DFT results

[r2SCAN+SOC] tetragonal BaTiO3 (P4mm), -0.5% biaxial strain in the (100) plane: strain energy per atom = 0.475 meV/atom, ⟨σ_∥⟩ (tension positive) = -1.182 GPa
[PBEsol] Ag₂Cu₄Ni (I4mm), (001) in-plane biaxial strain of -4.5%, no out-of-plane cell relaxation (remark: doubtful): strain energy per atom = 67.29 meV/atom, ⟨σ_∥⟩ (tension positive) = -19.46 GPa
[optB88-vdW] W2MoSi6 (C222), -1% uniaxial strain along [001]: strain energy per atom = 1.373 meV/atom, uniaxial tensile stress (negative in compression) = -3.227 GPa
[r2SCAN] ordered Mg₀.₅Zn₀.₅HfO₃ (R3), +1% biaxial strain parallel to (11-20): strain energy per atom = 2.079 meV/atom, ⟨σ_∥⟩ (tension positive) = 3.095 GPa